Simulation summary

Formula & Symmetry & Theory & Maximum atomic-sphere spin moment excluding Pr 4f moments [μ_B] & Relative energy of the lowest-lying non-altermagnetic spin structure (lowest altermagnet taken as zero) [meV per magnetic atom] \\
\hline
PrEuCuS3 & Pnma & r²SCAN & 6.80 & -1.3 \\